Task: estimate the ωB97X-D3(BJ) result for gaseous SbHMe⁺ (singlet, cation of: hydrido(methyl)antimony).
Answer: q$_{Hirshfeld}$(Sb) 0.88 e, Hirshfeld atomic charge of the terminal H on the Sb centre 0.01 e and methyl ligand Hirshfeld charge q(Me) 0.11 e

Q: What does ωB97X-D3(BJ) give for gaseous SbH2(NH2)⁺ (doublet, cation of: amidodihydridoantimony)?
A: The q$_{Hirshfeld}$(Sb) is 0.72 e, the Hirshfeld charge on each terminal H atom bonded to the central Sb is 0.05 e, the Hirshfeld partial charge on the amido ligand is 0.19 e, the Hirshfeld spin population ρ$_{spin}$(Sb) is 0.47, the unpaired spin population on each terminal H of the central Sb from Hirshfeld analysis is 0.07 and the Hirshfeld spin on NH2 is 0.38.